[DFT-r2SCAN] MgCdHg4Te6 (space group P3m1), +1% (0001) biaxial strain (remark: without LO-TO splitting): top zone-centre optical mode = 252 1/cm
[DFT-r2SCAN] TiTa2W (space group C2): cell volume per atom = 17 Å^3/atom
[DFT (LDA)] MoCu3 (space group P4/mmm): cell volume per atom = 12 Å^3/atom
[DFT-r2SCAN] Hf6Nb2VIn3 (space group Cmmm): electronic DOS in a window of about ±0.4 eV centered on the Fermi energy = 0.727 states/eV per atom, spin polarization near the Fermi level = -4.89 %
[PBEsol+D3(BJ)] SrCdAgSn2 (space group I-4m2): formation enthalpy = -0.4 eV/atom
[DFT-r2SCAN] CoCuW2P4 (space group P-3m1): electronic DOS in a window of about ±0.2 eV centered on the Fermi energy = 0.419 states/eV per atom
[DFT-HSE06] Na4BaP2 (space group R-3m): frequency of the lowest Γ-point optical mode (negative values denote imaginary frequencies) = 65.95 1/cm
[MACE-MPA-0 (machine-learned potential)] Ca2Au4ZnGaIn2 (space group C222): frequency of the lowest Γ-point optical mode (negative values denote imaginary frequencies) = 27.93 1/cm
[evGW@r2SCAN] ZnGeO3 (space group R-3), in the ZnHfO3 lattice: calculated E_gap = 3.1 eV
[DFT-HSE06] LaTeCl (space group Pnma): calculated E_gap = 1.6 eV
[DFT-PBEsol] Zn2AlBiO6 (space group R3) (remark: doubtful): harmonic mean of the directional hole effective masses = 2.218 m0
[HSEsol+SOC] InGaBi2S2 (space group Cm), shear strain of +3.38% between the [001] and [010] directions: calculated Eg^dir = 0.422 eV